Simulation summary

With r²SCAN, we obtain for an O atom (neighbours Ga at 1.91 Å (which has 3 O), Zn at 2.12 Å (4 O), In at 2.21 Å (4 O), In at 2.27 Å (5 O); 2.45 Å from the defect) at an O vacancy (charge +1; the missing O was bonded to 2 In and 1 Ga; nearest metals Ga at 1.7 Å, In at 2.0 Å, In at 2.3 Å, Ga at 3.3 Å and Zn at 3.8 Å) in a-InGaZnO₄ at a low density of 4.75 g/cm³ (remark: a learned potential made the glass; this form is never the stable one in HSE06) a net s spin on the atom (in its PAW sphere) of 0.009 electrons and a net p spin on the atom (in its PAW sphere) of 0.061 electrons.

With LAK on r2SCAN geometries, we obtain for a Zn atom (neighbours O at 1.92, 1.93, 1.99 and 2.08 Å; nearest metal Zn at 2.84 Å; 4.91 Å from the defect) at an O vacancy holding one H (charge 0; as H on metal; the missing O was bonded to 1 Ga and 3 Zn; nearest metals Ga at 1.8 Å, Zn at 1.9 Å, Zn at 2.4 Å, Zn at 2.7 Å and Ga at 2.9 Å) in amorphous In-Ga-Zn oxide (In:Ga:Zn = 1:3:6) (remark: a learned potential made the glass; it may ionize in a larger cell; this form is never the stable one in HSE06) a net s spin on the atom (in its PAW sphere) of 0.005 electrons, a net p spin on the atom (in its PAW sphere) of 0.003 electrons and a net d spin on the atom (in its PAW sphere) of 0.002 electrons.